Calculated properties

* lone Cu adatom on the Mg-alloyed Ru(0001) surface, with Mg in 25% of top-layer sites: r2SCAN+rVV10 (remark: not checked against measurements; the slab's magnetism may be an artefact; the added element's arrangement is assumed) adatom migration barrier for hopping in the most favorable direction 0.661 eV
* single Zn adatom on Si(111), with one CH3 on each top Si atom: r2SCAN+rVV10 (remark: this method missed its lab check on barriers) adatom migration barrier for hopping in the most favorable direction 0.006 eV
* lone Mo adatom on the Ni-alloyed Co(0001) surface, with Ni in 25% of top-layer sites: r2SCAN+rVV10 (remark: not checked against measurements; functionals disagree on its spin; the added element's arrangement is assumed) adatom migration barrier for hopping in the most favorable direction 0.273 eV
* single Mo adatom on a pseudomorphic Ta bilayer on Mo(110): RPBE (remark: not checked against measurements; the added element's arrangement is assumed) adatom migration barrier for hopping in the most favorable direction 0.479 eV
* isolated Mo adatom on W(110) under 1.5% biaxial tensile strain: GGA-PBEsol (remark: not checked against measurements) adatom migration barrier for hopping in the most favorable direction 0.833 eV
* lone Cu adatom on the Pd-alloyed Ta(110) surface, with Pd in 25% of top-layer sites: RPBE (remark: not checked against measurements; the added element's arrangement is assumed) adatom migration barrier for hopping in the most favorable direction 0.424 eV
* lone Ru adatom on the Ga-alloyed Cu(100) surface, with Ga in 25% of top-layer sites: r2SCAN+rVV10 (remark: not checked against measurements; the added element's arrangement is assumed) adatom migration barrier for hopping in the most favorable direction 0.878 eV, E_exch, barrier for swapping with a top-layer atom 0.595 eV
* a single Ru adatom on two layers of pseudomorphic Ru on Rh(111): r2SCAN+rVV10 (remark: not checked against measurements; the slab's magnetism may be an artefact; the added element's arrangement is assumed) adatom migration barrier for hopping in the most favorable direction 0.522 eV